DFT results

Formula & Space group & System & Theory & Result \\
\hline
Zr$_{4}$InC$_{2}$Se & #187 & neutral vacant Zr site (site 2 of 2), 32-atom supercell & LDA & electronic DOS in a window of about ±0.4 eV centered on the Fermi energy 0.394 states/eV per atom \\
ScHf6N8 & Fm-3m & - & HSE06 & electronic DOS in a window of about ±0.4 eV centered on the Fermi energy 0.131 states/eV per atom \\
LaPtAs & #187 & - & MS-PBEl & electronic DOS in a window of about ±0.4 eV centered on the Fermi energy 0.373 states/eV per atom \\
Pt$_{4}$CuSe$_{8}$ & #166 & neutral Cu antisite on the Se site (3-fold site), 26-atom supercell & r2SCAN+SOC & electronic DOS in a window of about ±0.4 eV centered on the Fermi energy 0.352 states/eV per atom \\
Mg2PtPd3 & Cmmm & neutral Pt-on-Mg antisite, 36-atom cell & r2SCAN+D3(BJ)-ATM & electronic DOS in a window of about ±0.4 eV centered on the Fermi energy 0.525 states/eV per atom \\
Au$_{4}$Cu$_{3}$ & #139 & neutral vacant Cu site (13-fold site), 35-atom supercell & r²SCAN & electronic DOS in a window of about ±0.4 eV centered on the Fermi energy 0.288 states/eV per atom \\
Co$_{8}$Si & #139 & - & PBEsol & electronic DOS in a window of about ±0.4 eV centered on the Fermi energy 1.129 states/eV per atom; degree of spin polarisation around E$_{F}$ -46.21 %; maximum local spin moment 1.437 μB \\
Pd$_{3}$Se$_{2}$ & #63 & Cl on the Se site (8-fold site), 1/12 substitution & HISS & electronic DOS in a window of about ±0.4 eV centered on the Fermi energy 0.409 states/eV per atom \\
ZrNb$_{3}$Fe$_{4}$P$_{4}$ & #6 & - & mBEEF & electronic DOS in a window of about ±0.4 eV centered on the Fermi energy 0.479 states/eV per atom; mixing energy relative to ZrFeP and NbFeP in the Pnma structure 2.326 meV/atom \\
Ir$_{3}$Sn$_{7}$ & #229 & Ni on the Ir site, 1/12 substitution & r2SCAN+rVV10 & electronic DOS in a window of about ±0.4 eV centered on the Fermi energy 0.284 states/eV per atom \\
CaRuBN & #129 & - & r²SCAN & electronic DOS in a window of about ±0.4 eV centered on the Fermi energy 0.476 states/eV per atom \\
Mo$_{2}$V$_{2}$S$_{3}$Se$_{5}$ & #6 & Ta on the vanadium site (site 2 of 2), 1/4 substitution & HSE06+D3(BJ) & electronic DOS in a window of about ±0.4 eV centered on the Fermi energy 0.337 states/eV per atom \\
Hf$_{3}$WO$_{8}$ & #3 & neutral vacant O site (site 1 of 4), 24-atom supercell & PBEsol & electronic DOS in a window of about ±0.4 eV centered on the Fermi energy 0.392 states/eV per atom \\
TiNb$_{2}$Mo$_{4}$Al & #166 & - & LDA & electronic DOS in a window of about ±0.4 eV centered on the Fermi energy 0.977 states/eV per atom \\
Mn$_{5}$Fe & #1 & - & PBEsol & electronic DOS in a window of about ±0.4 eV centered on the Fermi energy 1.301 states/eV per atom \\
YCu$_{4}$As$_{2}$ & #136 & - & rMS-RPBEl & electronic DOS in a window of about ±0.4 eV centered on the Fermi energy 0.266 states/eV per atom \\
PuZn$_{2}$ & #227 & Hf on the Pu site, 1/8 substitution & PBEsol & electronic DOS in a window of about ±0.4 eV centered on the Fermi energy 1.594 states/eV per atom; degree of spin polarisation around E$_{F}$ 65.81 %; net spin magnetic moment per cell 38.39 μB; maximum local spin moment 5.005 μB \\
Zr2C & P-3m1 & - & HSE06 & electronic DOS in a window of about ±0.4 eV centered on the Fermi energy 0.516 states/eV per atom \\
Y$_{8}$GaP$_{3}$Se$_{4}$ & #166 & - & rev-vdW-DF2 & electronic DOS in a window of about ±0.4 eV centered on the Fermi energy 0.300 states/eV per atom \\
Ta$_{2}$AlC MAX phase & - & N on the C site, 1/8 substitution & HSE06 & electronic DOS in a window of about ±0.4 eV centered on the Fermi energy 0.265 states/eV per atom \\
Zr$_{2}$PtPdAl$_{2}$ & #38 & - & r2SCAN+SOC & electronic DOS in a window of about ±0.4 eV centered on the Fermi energy 0.586 states/eV per atom \\
Hf$_{5}$TiN$_{6}$ & #10 & C on the N site (site 4 of 4), 1/12 substitution & r²SCAN & electronic DOS in a window of about ±0.4 eV centered on the Fermi energy 0.320 states/eV per atom \\
La$_{3}$AgAl$_{3}$Ge$_{2}$ & #157 & - & LDA & electronic DOS in a window of about ±0.4 eV centered on the Fermi energy 0.442 states/eV per atom \\
Ti5Al2N3 & R-3m & neutral Al-on-N antisite (site 1 of 2), 40-atom cell & OFR2 & electronic DOS in a window of about ±0.4 eV centered on the Fermi energy 0.455 states/eV per atom \\